compound & space group & case & method & remark & defect–dislocation binding energy for q = +2, positive for attraction [eV] \\
\hline
C1 Si1 & F$\bar{4}$3m, cubic & sulfur on the carbon sublattice at the C-core Lomer dislocation, Burgers vector 1/2⟨110⟩, line along ⟨110⟩, glide plane (001), core structure: 5/7 ring, one defect per 12.3 Å of line & HSE06 on r2SCAN geometries & the same calculation in r2SCAN missed its lab check in Si; the crystal between the cell's cores is strongly sheared & 1.06 \\